Computed values

When Ba3 Hf2 O9 Zr1 in Cmmm is calculated with HSE06, the average volume per atom is 14.6 A^3/atom.